At the MACE-MPA-0 (machine-learned potential) level, hexagonal Mn₆SiGe₂ (P6̄2m) (remark: doubtful: it relaxed to a cell whose proportions differ from the given one's by over 8%) shows a lowest optical phonon at the zone centre (negative if imaginary) of 112.5 cm⁻¹.
At the GGA-PBEsol level, tetragonal In₂Rh (P4/mmm) shows a lowest optical phonon at the zone centre (negative if imaginary) of 86.15 cm⁻¹.
At the GGA-PBEsol level, HgMgSe2 (Pmc21) shows a lowest optical phonon at the zone centre (negative if imaginary) of 20.39 cm⁻¹.
According to GFN1-xTB (tight binding), orthorhombic ordered InP₀.₇₅Sb₀.₂₅ (Amm2) has a lowest optical phonon at the zone centre (negative if imaginary) of -31.71 cm⁻¹.
According to rVV10, trigonal Sn₃NbS₈ (P3̄m1) (under 0.5 GPa pressure) has a lowest optical phonon at the zone centre (negative if imaginary) of -85.97 cm⁻¹.
According to HSE, rhombohedral NbZrPb₂O₆ (R3m) has a lowest optical phonon at the zone centre (negative if imaginary) of -37.86 cm⁻¹.
At the GGA-PBEsol level, monoclinic Sn₂CdPbSe₄ (P2/m) (under uniaxial strain of -0.75% in the [100] direction) shows a lowest optical phonon at the zone centre (negative if imaginary) of 33.13 cm⁻¹.
At the MACE-MPA-0 (machine-learned potential) level, hexagonal AuLuSi (P6₃/mmc) shows a lowest optical phonon at the zone centre (negative if imaginary) of -88.72 cm⁻¹.
According to GGA-PBEsol, trigonal Zn₃Be₃S₅Se (P3m1) (under biaxial strain of +2% in the (0001) plane) has a lowest optical phonon at the zone centre (negative if imaginary) of 46.35 cm⁻¹, a mean electronic relative permittivity of 5.862, a long-wavelength refractive index (mean over directions) of 2.421 and a birefringence (extraordinary less ordinary index) of 0.006.
According to GGA-PBEsol, cubic InFe₂Nb (Fm3̄m) (under biaxial strain of -1% in the (110) plane) has a lowest optical phonon at the zone centre (negative if imaginary) of 192.2 cm⁻¹.
At the GGA-PBEsol level, cubic RuPd₃Si₈ (Pm3̄m) shows a lowest optical phonon at the zone centre (negative if imaginary) of 102.0 cm⁻¹.
At the DFT-LDA level, GaSCl (P21/m) shows a lowest optical phonon at the zone centre (negative if imaginary) of 63.87 cm⁻¹.
According to GGA-PBEsol, tetragonal ScSb₂ (I4/mcm) has a lowest optical phonon at the zone centre (negative if imaginary) of 23.68 cm⁻¹.
At the HSE level, monoclinic ordered SnPtS₃.₅Te₀.₅ (Cm) (+1.8% [001]/[010] shear strain) shows a lowest optical phonon at the zone centre (negative if imaginary) of 71.74 cm⁻¹.
According to GGA-PBEsol, Ti2TaGe (Fm-3m) has a lowest optical phonon at the zone centre (negative if imaginary) of 147.5 cm⁻¹, an electron-phonon coupling constant λ of 0.444 and an electrons' mean free path at 300 K of 3.594 nm.
According to SG4, β-PbO2 (P42/mnm) (+1% biaxial strain in the (110) plane) has a lowest optical phonon at the zone centre (negative if imaginary) of 39.87 cm⁻¹.